Calculations on Li9BiSb2 in Immm with r²SCAN yield a mean Sb–neighbor distance (8 nearest neighbors) of 2.842 Å.